Calculated properties

HSE06 run on (11-20) LaAuAs surface (space group P63/mmc), 8.8 Å thick (remark: doubtful: it includes the strain energy of another functional's geometry) finished: surface energy = 0.84 J m-2
r²SCAN+D3(BJ)-ATM run on Hf3VS2Se6 (space group Cm) (remark: doubtful: it includes the strain energy of another functional's geometry) finished: formation energy from the elements = -1.42 eV/atom
PBEsol run on Cr2Pd9Sb (space group P4/mmm), neutral C interstitial, 24-atom cell finished: mean density of states in a window of roughly ±0.4 eV centred on EF = 0.792 states/eV per atom, near-EF spin polarization = 53.33 %, total spin magnetic moment of the cell = 13.38 μB, largest local magnetic moment (spin contribution) = 3.179 μB
PET-MAD-S 1.6 (machine-learned potential) run on KNaTc2Cl12 (space group R-3m) finished: shear modulus (VRH average) = 2.29 GPa, Hill-averaged Young's modulus = 6.51 GPa, elastic constant C11 = 17.63 GPa, elastic constant C12 = 9.32 GPa, elastic constant C13 = 10.05 GPa, elastic constant C33 = 30.32 GPa
MACE-MPA-0 (machine-learned potential) run on ordered Ba0.75Sr0.25Mg (space group P4/mmm), neutral H interstitial (H_i), 32-atom host supercell, chemical potentials taken from the elemental phases finished: formation enthalpy = -0.48 eV
PET-OMAD-S (machine-learned potential) run on V2W2B3C (space group Cm) finished: formation energy from the elements = -0.50 eV/atom
N12-SX run on (11-20) HgGaSbTe surface (space group R3m), 6.6 Å thick finished: VBM depth below vacuum = 5.03 eV
BEEF-vdW run on Ca2BiF (space group P21/c), (110) surface, 10.6 Å film finished: conduction band minimum below the vacuum level = 3.34 eV
r²SCAN run on CaAgGe2 (space group Pnma), Y substituting for Ca, 1 in 8 finished: mean density of states in a window of roughly ±0.4 eV centred on EF = 0.245 states/eV per atom
r²SCAN+D4 run on In3AlP3As (space group Pmm2), neutral P antisite on the Al site (PAl), 32-atom host supercell, chemical potentials taken from the elemental phases finished: formation enthalpy = 3.19 eV
HSE06+D3(BJ) run on NbSe2IBr (space group P-1), sheet, 1 layer finished: electron effective mass = 0.81 m_0
HSEsol run on NiAs-type titanium monosulfide, Zr-for-Ti substitution (ZrTi), 1 out of 18 finished: mean density of states in a window of roughly ±0.4 eV centred on EF = 0.356 states/eV per atom
LDA run on IrCuB (space group Fdd2) (remark: doubtful: it includes the strain energy of another functional's geometry) finished: formation energy from the elements = -0.16 eV/atom
PBEsol run on PtSeTe (space group P3m1) finished: mean density of states in a window of roughly ±0.2 eV centred on EF = 0.344 states/eV per atom, Fermi velocity averaged over the Fermi surface = 5.346 10⁵ m/s
r²SCAN run on Eu2CN2Cl2 (space group C2/m), (100) surface, 4.7 Å film finished: calculated Eg = 0.96 eV
r²SCAN run on SrNi2V2O8 (space group R-3), neutral vacancy on the Ni sublattice (v_Ni), 52-atom simulation cell finished: calculated largest gap near EF = 1.592 eV, calculated energy of the lowest unoccupied state relative to the highest occupied state = 0.000 eV